First-principles data

gas-phase dissociation SiMe2(NHMe)⁺ → SiMe(NHMe)⁺ + CH3 by ωB97M-V//ωB97X-D3(BJ) (remark: not checked against measurements) -> energy change on dissociation at 0 K 4.29 eV
amine-functionalized monoclinic HfO2(001) with 3.8 NH2/nm² and 3.8 OH/nm², both in bridging sites, after HCl adsorption at 7.6 molecules/nm², 1.05 nm² cell by r2SCAN+rVV10 (remark: a rebuilt layer, which a real surface needn't reach; the starting surface has a lower form) -> ΔE_vac vs. the unmodified surface (referenced to the potential deep in the slab) 0.51 eV
Cl-terminated Si(001)-(2×1) under −1.5% in-plane strain, reaction H2(g) + Cl* → H* + HCl(g) (exchange with a surface group; the two bonds swap partners) at a surface Si atom, 2.29 nm² cell by RPBE//r2SCAN+rVV10 (remark: not checked against measurements) -> transition-state energy relative to the adsorbed state 2.39 eV, energy of the transition state above the separated reactants 2.41 eV, activation energy of the reverse reaction starting from the adsorbed products 1.90 eV
vacancy-compensated Pr-doped Pca2₁ ZrO2, Pr on 6.25% of cation sites and vacancies on 1.56% of O sites, stress-free, one quasi-random Zr30Pr2O63 cell by HSE06 (remark: not checked against measurements) -> bulk modulus K (VRH) 193 GPa, Hill average of the shear modulus, μH 96 GPa
NHNH adsorbed on Mo(110) by detailed balance with unit sticking on optB88-vdW//rev-vdW-DF2 (remark: the same calculation in rev-vdW-DF2 missed its lab check on binding energies) -> lg(k_des/s⁻¹) at T = 200 °C -21.0, lg(k_des/s⁻¹) at T = 300 °C -14.3, lg(k_des/s⁻¹) at T = 400 °C -9.7
reaction Al(acac)* → Al* + acac* on Al/Sc-terminated Al3Sc(111), acac: acetylacetonate by rev-vdW-DF2 (remark: DFT didn't follow the whole path) -> Al-C bond length in the transition state (breaking bond) 3.24 Å, ν_imag of the transition state (magnitude, slab frozen) 38 1/cm, net charge on the adsorbate at the saddle point (Bader partitioning) -2.26 e, zero-point energy correction to the forward activation energy -0.06 eV
3C-SiC (F-43m), C-site Co (Co(C)), charge +1, Co relaxed off the site, like an interstitial beside a vacancy, no free-carrier scattering, 1e20 defects/cm³ by PBEsol (partly with r2SCAN force constants) + T-matrix and Boltzmann transport (remark: the same calculation in r2SCAN missed its lab check on dopants that give free carriers; the defect's scattering is probably a little low; from a small supercell, whose images affect the defect strongly; rough, as a distortion around the defect is nearly unstable) -> mean defect scattering rate of 2 THz phonons 430 ns⁻¹, mean defect scattering rate of 3 THz phonons 14 ns⁻¹, mean defect scattering rate of 4 THz phonons 19 ns⁻¹, mean defect scattering rate of 6 THz phonons 230 ns⁻¹, mean defect scattering rate of 8 THz phonons 170 ns⁻¹, mean defect scattering rate of 12 THz phonons 160 ns⁻¹
charge-compensated Mo-doped polar orthorhombic HfO2 (Pca2_1) with Mo on 12.5% and vacancies on 6.25% of the cation sites, stress-free, one quasi-random Hf26Mo4O64 cell, uniform polarization reversal with oxygen crossing the cation planes, through Pbcm by r2SCAN+rVV10 -> mean anion–cation relative displacement 0.803 Å, path-averaged Z* per anion -2.03 e
reduced-density amorphous InGaZnO4 (ρ = 5.53 g cm⁻³), In atom (bonded to 6 O; to 5 O without the defect; 3.97 Å from the defect) at an O vacancy (charge 0; the missing O was bonded to 2 In and 2 Zn; nearest metals In at 1.6 Å, In at 1.9 Å, Zn at 2.4 Å, Zn at 3.1 Å and Ga at 3.6 Å) by LAK on r2SCAN geometries (remark: such values missed their lab check, which had only other elements; a learned potential made the glass) -> ¹¹⁵In quadrupolar coupling constant C_Q 279 MHz
Si–O bond cleavage in the low-k organosilicate cluster model Si(CH3)(OH)2–OSiH3 by F⁻ with NH4⁺ in aqueous solution, 3 further explicit waters, etchant at 1 mol/L, its parts already together, associative path by PBE0-D3(BJ)/SMD//B3LYP-D4 (remark: this method missed its lab check) -> effective activation Gibbs energy at 25 °C (maximum rise above the lowest preceding minimum, reactants included) 65.6 kJ mol⁻¹, decadic logarithm of the Eyring–Polanyi rate per bond in s⁻¹ at 25 °C with the pre-formed etchant complex at 1 mol dm⁻³ 1.3
clean TiN(100) versus amorphous Al2O3 with a surface OH density of 7.2 per nm², initial uptake of bis(ethylbenzene)molybdenum after the inhibitor aniline (100 Pa; a layer with a one-molecule gap in each cell wherever it stays), precursor at 10 Pa by transition-state theory on optB88-vdW//r2SCAN+rVV10 (no better than guessing on published processes) (remark: r2SCAN+rVV10 missed its lab check on sticking probabilities; first steps on ideal surfaces, not a film's selectivity; one patch of a glass that a learned potential made; the limits are for a further step that takes 1 s or no time; the slab has a lower form; this approach missed its lab check on selectivity; uptake on TiN(100) is rough) -> lower limit of log10(uptake rate on TiN(100) / uptake rate on Al2O3) at 150 °C -12.9, log10(r_TiN(100)/r_Al2O3) upper bound (150 °C) -5.9
bare W(110), reaction SiH2(NEt2)2 → SiH(NEt2)2* + H* (SiH2(NEt2)2 = bis(diethylamino)silane) at a full inhibitor layer of butanethiol (bound by BuSH → C4H9* + S* + ½ H2; 2.7 per nm²), 1.48 nm² cell by rev-vdW-DF2//r2SCAN+rVV10 (remark: not checked against measurements; the inhibitors move aside, over an unknown barrier) -> ΔE, separated reactants → adsorbed products -0.74 eV
gas-phase reaction La(iPrCp)3 + H2O → La(iPrCp)2(OH) + iPrCpH by PBE0-D3(BJ) (remark: not checked against measurements; the saddle lies below the separated products; the barrier from the reactants' complex may be much higher) -> ΔH^‡ at 298 K for one step, referenced to isolated reactants 27.0 kJ mol⁻¹, single-step activation entropy from isolated reactants at T = 298 K, p = 1 bar -148 J/(mol K)
the gas-phase reaction MoOF4 + SiF(OSiH3)3 → Mo(OSi(OSiH3)3)F5, second reactant: a molecular model of a fluoride; surface modeled: silica by transition-state theory with Eckart tunneling on ωB97M-V//ωB97X-D3(BJ) (ωB97X-V for some structures) (remark: not checked against measurements) -> log₁₀[k∞(100 °C)/(cm³ molec⁻¹ s⁻¹)] -33.1, log₁₀[k∞(200 °C)/(cm³ molec⁻¹ s⁻¹)] -29.4, log₁₀[k∞(300 °C)/(cm³ molec⁻¹ s⁻¹)] -27.0, log₁₀[k∞(400 °C)/(cm³ molec⁻¹ s⁻¹)] -25.3
CoSi2 (Fm-3m), glide by [100] on the (001) slip plane, between atomic planes 1.29 Å apart, under 3% compressive strain along the plane's normal, counting the work against that constant stress by r2SCAN (remark: not checked against measurements) -> unstable stacking fault energy γ_usf with in-plane relaxation also allowed 2273 mJ/m², u_max/u_slip on the γ-line, relaxed both normal to the plane and sideways 0.25
C at the Mo/SiO2 coincidence phase boundary, (110) plane of Mo against the O-terminated (0001) plane of α-quartz SiO2, most stable interstitial site, one solute atom per 1.19 nm², matched at 17:6 surface cells, rotated by 4.7°, SiO2 strained by -0.9% and -4.3% by r2SCAN (remark: not checked against measurements; an idealized interface, with no sites tried inside the SiO2; the partner has distorted) -> segregation energy with respect to the interstitial solute in bulk Mo (negative if bound) -1.31 eV